DFT results

We ran DFT-r2SCAN on Sc₄HfTiIn₆ [I4/mmm] ((001) biaxial strain, ε = +1.5%) (remark: without LO-TO splitting) and found that its top optical phonon is 238 cm-1.
We ran MS-B86bl on HfTi2Te6 [P-31m] (remark: doubtful: it includes the strain energy of another functional's geometry) and found that its energy of formation is -0.8 eV/atom.
We ran DFT (LDA) on Nb2WMo [P4/mmm] and found that its density of states within about 0.2 eV of the Fermi level is 0.572 states/eV per atom and its mean Fermi velocity is 7.686 10⁵ m/s.
When Nb₅Cr [Cmmm] is calculated with r2SCAN-L, the volume is 17 Å³/atom.
We ran DFT-HSE06 on ZnSnBi₂ [R3m] and found that its calculated band gap is 0.0 eV.
When Al₃As₂Sb [I4̄m2] is calculated with WC, the hole mass (harmonic mean over directions) is 0.203 m_e.
When BeCdGe₂P₄ [I4̄] is calculated with DFT-r2SCAN, the energy of formation is -0.2 eV/atom.
We ran HISS on RbIF [I4/mmm] and found that its calculated band gap is 3.0 eV.